1. cubic AlRu2W in Fm-3m: PET-MAD-S 1.6 (machine-learned potential) volume 14.2 Å³/atom
2. anti-bixbyite trizinc dinitride, point defect Al_Zn, 1/24 substitution: DFT-r2SCAN (remark: doubtful) substitution energy -1.73 eV
3. Cs2PdTe2 in Immm: DFT-PBEsol formation energy -0.83 eV/atom
4. monoclinic RbCl2F(010) surface in Cm, 9.2 Å thick: HISS electron affinity 2.79 eV
5. Mg2Sc2MnS6 in C2/m: DFT-HSE06 calculated band gap 2.14 eV
6. orthorhombic Zn5Mg2O7 in Imm2, neutral point defect V_Zn (site 1 of 3), 28-atom supercell: DFT-HSE06 calculated widest gap near the Fermi level 1.716 eV, calculated gap between filled and empty levels 0.307 eV, net spin moment of the cell 2 μB, largest spin moment on one atom 0.430 μB
7. rhombohedral AuIrV3Nb3 in R3: DFT-HSE06 density of states within about 0.4 eV of the Fermi level 0.768 states/eV per atom, shear modulus (Hill average) 96.51 GPa, Young's modulus (Hill average) 253.2 GPa, highest zone-centre vibration of the computed cell 290.2 cm⁻¹, energy of mixing from V6IrAu and Nb6IrAu in the Pm-3 structure 46.40 meV/atom, Poisson's ratio (Hill average) 0.312
8. BiAuPd2, (110)-oriented film, roughly 9 Å in thickness, outermost Au sites occupied by Ag: HSE12s (remark: doubtful) density of states within about 0.2 eV of the Fermi level 0.371 states/eV per atom
9. rhombohedral Al4RhYGe2 in R-3m, point defect Ni_Rh, 1/4 substitution: MACE-MPA-0 (machine-learned potential) substitution energy 0.76 eV
10. hexagonal Hf3N(11-20) surface in P6_322, 13.8 Å thick: DFT-r2SCAN density of states within about 0.2 eV of the Fermi level 0.770 states/eV per atom
11. tetragonal TaFr2OCl5 in I4mm: DFT-HSE06 calculated widest gap near the Fermi level 4.178 eV, calculated gap between filled and empty levels 4.178 eV
12. Ir2Rh7 in P-31m, (11-20) surface, 7.0 Å film: DFT-HSE06 work function 4.80 eV